First-principles data

Calculations on MgFe2O4 (space group I41/amd) (+2.4% biaxial strain in the (100) plane) with DFT (PBEsol) yield a largest on-site spin moment of 3.704 μ_B, a strain energy E_s of 9.546 meV per atom and an average in-plane stress (tensile positive) of 6.303 GPa. In experiments on MgFe2O4 (spinel, Fd-3m), the ordered moment is 3.89 μB (for Fe, Fe3+ on tetrahedral A site, 14 mol% Mg on A sites, neutron diffraction).
With DFT (r2SCAN), we obtain for VTiNbO6 (space group Cm) (+3% biaxial strain in the (001) plane) a largest on-site spin moment of 1.766 μ_B.
Calculations on Na3VP2O8 (space group C2/c) with DFT (r2SCAN) yield a largest on-site spin moment of 1.860 μ_B.
With hybrid DFT (HSE06), we obtain for a nanosheet of Ge2MoCrTe6 a largest on-site spin moment of 3.389 μ_B.
Calculations on Sb2Ti2V2O11 (space group C2/m) with DFT (r2SCAN) yield a largest on-site spin moment of 1.050 μ_B.
Calculations on Mg2GdAg9 (space group P6_3/mmc) with PBE+U yield a largest on-site spin moment of 6.980 μ_B.
Calculations on LaGdO2S (space group P3m1) with PW91 yield a largest on-site spin moment of 7.003 μ_B.
Calculations on Ca3VO4F (space group I4/mcm) with DFT (r2SCAN) yield a largest on-site spin moment of 1.720 μ_B.
Calculations on Pb2CoZnSe4 (space group P4/mmm) with DFT (LDA) (remark: doubtful) yield a largest on-site spin moment of 1.362 μ_B.
With DFT (PBE), we obtain for NaLaMn2O6 (space group P4/mmm) (spins alternating (001) planes) a largest on-site spin moment of 2.659 μ_B.
With DFT (PBE), we obtain for AgCuCoSn (space group F-43m) (at 2.5 GPa) (remark: doubtful) a largest on-site spin moment of 0.608 μ_B.
With PBE+U, we obtain for Rb4FeGe2O7 (space group P-1) a largest on-site spin moment of 3.730 μ_B.
Calculations on K2RhF6 (space group P-3m1) with r2SCAN+D3(BJ)-ATM yield a largest on-site spin moment of 0.588 μ_B.
With PBE+U, we obtain for Na2Ca2V3O10 (space group I4/mmm) a largest on-site spin moment of 0.440 μ_B.
With PBE+U, we obtain for Cs2NaFeF6 (space group Fm-3m) a largest on-site spin moment of 4.368 μ_B.
With PBE+U, we obtain for Eu5Ga2B8 (space group P4/mbm) a largest on-site spin moment of 6.800 μ_B.